DFT results

potassium lutetium titanium oxide KLuTi2O6 in No. 38 by PBEsol+U → theoretical bandgap energy 2.6 eV
Co-Ni-Al compound CoNiAl2 in No. 26 by r²SCAN → theoretical bandgap energy 0.0 eV
yttrium scandium tantalum oxide YScTa2O8 in No. 3, (010)-plane biaxial strain: +1.5% by GLLB-SC → theoretical bandgap energy 6.8 eV
Ge2Sb2Te5 in Cm, +3% uniaxial strain along [001] by GGA-PBEsol (remark: doubtful: the gap is so narrow that the bands may be crossed or inverted) → theoretical bandgap energy 0.1 eV [observed: unstrained Ge2Sb2Te5 (hexagonal, P-3m1): optical gap 0.5 eV]
Hf3SnSSe7, 2D sheet by GGA-PBE → theoretical bandgap energy 0.2 eV
MoTaS2Se2 in P-6m2, on the lattice of MoReS2Se2 by PBE+D3(BJ) → theoretical bandgap energy 0.0 eV
BN, 2D sheet, under an in-plane biaxial strain of +2.4% by HSE → theoretical bandgap energy 5.7 eV
B2NP in No. 160, (0001) plane strained biaxially by +3%, remaining dimensions unchanged by HSE06@PBE → theoretical bandgap energy 1.5 eV